Formula  Space group  System  Method  Remark  Result
Mg2La3Ag  P4/mmm  Cu substituting for Ag, 1 in 4  r2SCAN  -  ΔE_sub 0.40 eV
La2Zn3AlGe4  C222  Si substituting for Ge (site 1 of 3), 1 in 12  PBEsol  -  ΔE_sub 0.17 eV
Ti6PtGe2  P-62m  -  HSE06  -  density of states N(E) averaged over approximately EF ± 0.2 eV 0.630 states/eV per atom
Mo2Zn(10-10) surface  P-3m1  11.5 Å film  LDA  doubtful: it includes the strain energy of another functional's geometry  surface energy 3.39 J m-2
Ag4TeO5(001) surface  I4/m  5.9 Å film  HSE06  -  theoretical direct band gap 1.297 eV
Cd5SSe4  I-4  (100) surface, 9.5 Å film  r2SCAN  -  surface energy 0.66 J m-2
double perovskite La2FeCoO6(11-20) surface  R-3  8.2 Å film  HSE12  -  largest on-site spin moment 4.120 Bohr magnetons
Al3B2As5  R3m  neutral missing B atom (VB) (site 2 of 2), 70-atom cell, from the pure elements  PBEsol  doubtful: the cells may differ in a second way, such as a distortion that only some of them made, so their differences needn't come from the stated change  ΔEf 0.56 eV
ordered MoS1.5Se0.5  R3m  neutral missing Se atom (VSe) (site 1 of 2), 36-atom cell, from the pure elements  PET-MAD-S 1.6 (machine-learned potential)  doubtful: it includes the strain energy of another functional's geometry  ΔEf 2.23 eV
Cs2Mn3Te4  Ibam  neutral missing Te atom (VTe), 36-atom cell, from the pure elements  HSE06  not the ground state; doubtful: it includes the strain energy of another functional's geometry  ΔEf 3.32 eV
Mg2RhAu(110) surface  Fm-3m  4.5 Å film  HSE06  -  theoretical band gap 0.00 eV
HfAu5(010) surface  Cmmm  6.0 Å film  r2SCAN  -  density of states N(E) averaged over approximately EF ± 0.2 eV 0.710 states/eV per atom